When an In atom (bonded to 5 O at 2.06 to 2.39 Å) in amorphous In-Ga-Zn-O (In:Ga:Zn = 2:1:2) (defect-free, quenched sample 5) is calculated with r²SCAN (remark: such values missed their lab check, which had only other elements; a learned potential made the glass; the sign means little, as η is near 1), the nuclear quadrupole interaction constant C_Q(¹¹⁵In) is -309 MHz and the electric-field-gradient (EFG) asymmetry η is 0.91. We ran LAK on r2SCAN geometries on an In atom (bonded to 6 O; 3.84 Å from the defect) at an O vacancy (charge 0; the missing O was bonded to 2 In and 1 Ga; nearest metals Ga at 1.6 Å, In at 1.9 Å, In at 2.6 Å, Ga at 3.1 Å and In at 3.6 Å) in amorphous In-Ga-O with In:Ga = 2:1 (remark: such values missed their lab check, which had only other elements; a learned potential made the glass) and found that its nuclear quadrupole interaction constant C_Q(¹¹⁵In) is -235 MHz. When an In atom (neighbours O at 2.14, 2.15, 2.17, 2.21 and 2.21 Å; H at 1.87 Å; nearest metal Ga at 3.08 Å; 1.87 Å from the defect) at an O vacancy holding one H (charge +1; as H on metal; the missing O was bonded to 2 In and 1 Ga; nearest metals In at 1.9 Å, In at 2.1 Å, Ga at 2.7 Å, Ga at 3.1 Å and Ga at 3.4 Å) in amorphous In-Ga-Zn-O (In:Ga:Zn = 3:2:1) is calculated with HSE06 on r2SCAN geometries (remark: such values missed their lab check, which had only other elements; a learned potential made the glass; the sign means little, as η is near 1), the nuclear quadrupole interaction constant C_Q(¹¹⁵In) is 125 MHz and the electric-field-gradient (EFG) asymmetry η is 0.94. When an In atom (bonded to 6 O; 3.51 Å from the defect) at an O vacancy holding two H (charge 0; as two H on metals; the missing O was bonded to 3 Ga; nearest metals Ga at 2.0 Å, Ga at 2.1 Å, Ga at 2.5 Å, Ga at 3.4 Å and In at 3.5 Å) in amorphous In-Ga-O with In:Ga = 1:5 is calculated with r²SCAN (remark: such values missed their lab check, which had only other elements; a learned potential made the glass), the nuclear quadrupole interaction constant C_Q(¹¹⁵In) is 74 MHz and the electric-field-gradient (EFG) asymmetry η is 0.34. We ran HSE06 on r2SCAN geometries on an In atom (bonded to 6 O at 2.01 to 2.59 Å) in amorphous In-Ga-Zn oxide (In:Ga:Zn = 2:3:1) (defect-free, quenched sample 8) (remark: such values missed their lab check, which had only other elements; a learned potential made the glass) and found that its nuclear quadrupole interaction constant C_Q(¹¹⁵In) is -267 MHz. When an In atom (bonded to 5 O; 3.73 Å from the defect) at two interstitial H from a split H2 (charge 0; as one H on metal and a hydroxyl; the metals nearest to either H are In at 1.8 Å, Zn at 2.3 Å, In at 2.6 Å, In at 2.8 Å and In at 3.2 Å) in amorphous In-Zn-O with In:Zn = 5:1 is calculated with r²SCAN (remark: such values missed their lab check, which had only other elements; a learned potential made the glass), the nuclear quadrupole interaction constant C_Q(¹¹⁵In) is 245 MHz and the electric-field-gradient (EFG) asymmetry η is 0.84. We ran HSE06 on r2SCAN geometries on an In atom (bonded to 6 O at 2.12 to 2.53 Å) in amorphous In₂O₃ (defect-free, quenched sample 5) (remark: such values missed their lab check, which had only other elements; a learned potential made the glass) and found that its nuclear quadrupole interaction constant C_Q(¹¹⁵In) is -163 MHz. We ran LAK on r2SCAN geometries on an In atom (neighbours O at 2.02, 2.03, 2.18, 2.22 and 2.28 Å; nearest metal In at 3.23 Å; 2.66 Å from the defect) at interstitial H (charge +1; as a hydroxyl; nearest metals Zn at 2.4 Å, In at 2.7 Å, In at 2.7 Å, Zn at 2.9 Å and Zn at 3.0 Å) in amorphous In-Ga-Zn oxide (In:Ga:Zn = 2:1:3) (remark: such values missed their lab check, which had only other elements; a learned potential made the glass; the sign means little, as η is near 1) and found that its nuclear quadrupole interaction constant C_Q(¹¹⁵In) is -232 MHz and its electric-field-gradient (EFG) asymmetry η is 0.93. We ran r²SCAN on an In atom (bonded to 5 O; 3.50 Å from the defect) at an O vacancy holding two H (charge 0; as two H on metals; the missing O was bonded to 4 In; nearest metals In at 2.1 Å, In at 2.3 Å, In at 2.4 Å, In at 2.8 Å and Zn at 3.7 Å) in amorphous In-Zn-O with In:Zn = 2:1 (remark: such values missed their lab check, which had only other elements; a learned potential made the glass) and found that its nuclear quadrupole interaction constant C_Q(¹¹⁵In) is 141 MHz and its electric-field-gradient (EFG) asymmetry η is 0.80. When an In atom (bonded to 5 O; to 6 O without the defect; 2.62 Å from the defect) at interstitial H (charge +1; as a hydroxyl; nearest metals In at 2.6 Å, In at 2.6 Å, In at 2.6 Å, In at 2.8 Å and In at 3.2 Å) in amorphous In-Ga-O with In:Ga = 3:1 is calculated with LAK on r2SCAN geometries (remark: such values missed their lab check, which had only other elements; a learned potential made the glass; includes a lasting rearrangement of the glass), the nuclear quadrupole interaction constant C_Q(¹¹⁵In) is 187 MHz. We ran LAK on r2SCAN geometries on an In atom (bonded to 6 O; 3.97 Å from the defect) at an O vacancy (charge 0; the missing O was bonded to 3 Ga; nearest metals Ga at 1.2 Å, Ga at 1.7 Å, Ga at 3.0 Å, Zn at 3.1 Å and Ga at 3.5 Å) in amorphous In-Ga-Zn-O (In:Ga:Zn = 1:4:1) (remark: such values missed their lab check, which had only other elements; a learned potential made the glass) and found that its nuclear quadrupole interaction constant C_Q(¹¹⁵In) is -162 MHz. We ran LAK on r2SCAN geometries on an In atom (bonded to 6 O; to 5 O without the defect; 2.47 Å from the defect) at an O vacancy holding two H (charge +2; as one H on metal and a hydroxyl; the missing O was bonded to 1 In and 2 Ga; nearest metals Ga at 1.9 Å, In at 2.2 Å, Ga at 2.5 Å, Ga at 2.8 Å and Ga at 3.6 Å) in amorphous In-Ga-O with In:Ga = 1:2 (remark: such values missed their lab check, which had only other elements; a learned potential made the glass) and found that its nuclear quadrupole interaction constant C_Q(¹¹⁵In) is -201 MHz. When an In atom (neighbours O at 2.11, 2.12, 2.18, 2.19 and 2.45 Å; H at 1.85 Å; nearest metal Zn at 3.18 Å; 1.85 Å from the defect) at an O vacancy holding one H (charge -1; as H on metal; the missing O was bonded to 3 In and 1 Zn; nearest metals In at 2.0 Å, Zn at 2.2 Å, In at 2.3 Å, In at 2.3 Å and Ga at 3.0 Å) in amorphous In-Ga-Zn oxide (In:Ga:Zn = 3:1:1) is calculated with r²SCAN (remark: such values missed their lab check, which had only other elements; a learned potential made the glass; it may ionize in a larger cell; metals trap two of the electrons, and in HSE06 such forms are almost never as stable as charge +1; includes a lasting rearrangement of the glass), the nuclear quadrupole interaction constant C_Q(¹¹⁵In) is 216 MHz and the electric-field-gradient (EFG) asymmetry η is 0.80. We ran HSE06 on r2SCAN geometries on an In atom (bonded to 6 O at 2.10 to 2.35 Å) in amorphous In-Zn oxide (In:Zn = 1:1) (defect-free, quenched sample 6) (remark: such values missed their lab check, which had only other elements; a learned potential made the glass) and found that its nuclear quadrupole interaction constant C_Q(¹¹⁵In) is 254 MHz. When an In atom (bonded to 5 O; 3.69 Å from the defect) at an O vacancy (charge 0; the missing O was bonded to 3 In and 1 Ga; nearest metals Ga at 1.7 Å, In at 1.9 Å, In at 2.4 Å, In at 2.9 Å and In at 3.5 Å) in amorphous In-Ga-Zn-O (In:Ga:Zn = 10:1:1) is calculated with r²SCAN (remark: such values missed their lab check, which had only other elements; a learned potential made the glass), the nuclear quadrupole interaction constant C_Q(¹¹⁵In) is 162 MHz and the electric-field-gradient (EFG) asymmetry η is 0.50. We ran r²SCAN on an In atom (bonded to 6 O at 2.08 to 2.35 Å) in amorphous In-Ga-Zn-O (In:Ga:Zn = 4:1:1) (defect-free, quenched sample 5) (remark: such values missed their lab check, which had only other elements; a learned potential made the glass) and found that its nuclear quadrupole interaction constant C_Q(¹¹⁵In) is 134 MHz and its electric-field-gradient (EFG) asymmetry η is 0.04.